| crystal | symmetry | functional | phonon-limited resistivity at 300 K along the most conductive direction (r2SCAN) [μΩ-cm] |
|---|---|---|---|
| trigonal AsCl2Sc2 | P-3m1, trigonal | r2SCAN meta-GGA | 21.66 |